DFT results

L12 PtNi3 (Pm-3m), -1% biaxial strain in the (111) plane by MEAM (force field) => energy relative to the unstrained structure 3.085 meV per atom, mean biaxial stress (tension positive) -4.248 GPa